First-principles data

[RPBE] P substituting for Cu at the coincidence interface of Al-terminated θ-CuAl2(001) with Ti(0001), 1 solute per 1.08 nm², 3:15 surface unit cell match, twist angle 15°, Ti strain 0.1% and -3.6% (remark: not checked against measurements; an idealized interface, with no sites tried inside the Ti; the partner has distorted; the interface was relaxed in a higher electronic state; the solute relaxes over 1 Å off that site): segregation energy from a substitutional site in bulk CuAl2 (negative if bound) (most stable site) = -1.76 eV
[r2SCAN] Ta at an Al site of the [001] Σ5 (310) symmetric tilt grain boundary in θ-CuAl₂, solute at the Al site with the most free volume, 1 atom per 0.91 nm² (remark: not checked against measurements): segregation energy from a substitutional site in bulk CuAl2 (negative if bound) = -0.40 eV
[PBEsol] Ru on an Al site at the Al-terminated θ-CuAl₂(001)/Ta-terminated WC-type TaN(0001) coincidence interface, 1.08 nm² of interface per solute atom, surface cell ratio 3:15, relative rotation 15°, residual TaN strain 0.1% / -3.7% (remark: not checked against measurements; an idealized interface, with no sites tried inside the TaN): segregation energy from a substitutional site in bulk CuAl2 (negative if bound) (most stable site) = -0.99 eV